Task: estimate the DFT-LDA result for Sn incorporated on the In sublattice in TiIn2MnO6 (#187) (on 1 of 6 sublattice sites).
Answer: lattice constant a 3.338 Å, lattice parameter c 11.99 Å, average distance from the dopant site to its 6 nearest neighbors 2.426 Å and relative variation of the volume per atom 1.818 %

Task: estimate the GGA-PBEsol result for L12 ScIr3 (Pm-3m).
Answer: mean atomic volume 14.8 Å³ per atom

Task: estimate the GGA-PBEsol result for Al4P3Sb (Cm).
Answer: calculated widest gap in the density of states around EF 0.584 eV and calculated E_gap (HOMO-LUMO) 0.584 eV

Q: What does DFT-LDA give for Fe3Ge(0001) surface (#194) (6.1 Å thick layer)?
A: The workfunction is 5.14 eV.